DFT results

Calculations on Al3Ag2CuO6 [C2/m, #12] with HSE (remark: doubtful: it includes the strain energy of another functional's geometry) yield an energy of mixing from CuAlO2 and AgAlO2 in the R-3m structure of 12.66 meV/atom. With LDA, we obtain for Al3AgCu2O6 [C2/m, #12] an energy of mixing from CuAlO2 and AgAlO2 in the R-3m structure of 14.25 meV/atom.